Calculated properties

## W2MnSe4Te2 (P3m1, no. 156)
optB88-vdW results
remark: not the ground state
heat of formation: -0.35 eV/atom

## intermetallic PtCuAgZn (P4mm, no. 99)
PET-MAD-S 1.6 (machine-learned potential) results
C44: 78.65 GPa
ν_H: 0.361
speed of sound (longitudinal, polycrystalline): 3.797 km s⁻¹
S-wave velocity of the polycrystalline material: 1.773 km s⁻¹
Debye temperature from elastic constants: 244.3 K

## copper gallium aluminum selenide Cu2GaAlSe4 (I-42m, no. 121)
vdW-DF-cx results
Voigt–Reuss–Hill shear modulus: 22.91 GPa
VRH Young's modulus: 61.83 GPa
C11: 88.14 GPa
C12: 61.16 GPa
C13: 57.57 GPa

## ScCuOS (R-3m)
MACE-MPA-0 (machine-learned potential) results
C44: 63.33 GPa
ν_H: 0.290
speed of sound (longitudinal, polycrystalline): 6.310 km s⁻¹
S-wave velocity of the polycrystalline material: 3.431 km s⁻¹
Debye temperature from elastic constants: 474.8 K

## cubic antiperovskite Sr3SnO, +0.8% [001] uniaxial strain
HSE12 results
calculated lowest direct bandgap: 0.350 eV
strain energy E_s: 0.509 meV per atom
stress along the uniaxial loading direction (positive for tension): 0.779 GPa

## Nb2AsP (Pc), +5.4% shear strain between [100] and [010]
r2SCAN results
remark: without LO-TO splitting
highest-frequency Γ mode without LO–TO splitting: 368 cm⁻¹

## CaRh3SiGe (P-6m2, no. 187)
PBEsol results
lowest ω_opt(Γ) (< 0 if imaginary): 82.09 cm⁻¹

## intermetallic AlCdPt2In2 (P-4m2, no. 115)
PET-OMAD-S (machine-learned potential) results
lowest ω_opt(Γ) (< 0 if imaginary): 67.55 cm⁻¹

## Cu2ZrSTe2 (C2/m)
r2SCAN results
remark: without LO-TO splitting
highest-frequency Γ mode without LO–TO splitting: 307 cm⁻¹

## Al2Tl2SSe3 (P3m1), -3% biaxial strain in the (0001) plane
WC results
calculated band gap: 0.00 eV

## MgCdSi2P4 (I-4, no. 82)
r2SCAN results
average volume per atom: 21.0 Å³/atom

## La3SbBiAs (C2/c), at 2 GPa
HSE06 results
calculated band gap: 0.00 eV

## Cu4Zr2Se3S3 (Cm), -4.5% biaxial strain in the (001) plane, other dimensions held
r2SCAN results
calculated band gap: 0.40 eV

## intermetallic Fe7Pd (Im-3m, no. 229)
WC results
near-Fermi-level density of states (DOS, window half-width ≈ 0.2 eV): 0.760 states/eV per atom
spin polarisation near the Fermi level: -34.51 %
largest atomic spin magnetic moment: 2.701 Bohr magnetons

## intermetallic Cs3KAu4 (Pm-3m, no. 221)
PBEsol results
bulk modulus B: 11 GPa

## strontium zinc chloride SrZn2Cl6 (C2/m, no. 12)
r2SCAN results
remark: doubtful
hole effective mass (harmonic mean over directions): 2.126 m₀